Computed values

compound & space group & functional & elastic shear modulus [GPa] & E-modulus [GPa] \\
\hline
cubic HfTaNb₂ & Fm-3m & r2SCAN & 35 & 98 \\
Sc3BN & R-3m & PBEsol & 63 & 159 \\
NaAgI2 & P4/mmm & r2SCAN+rVV10 & 12.3 & 32.5 \\
hexagonal WRe₃ & P6₃/mmc & r2SCAN & 99.9 & 275 \\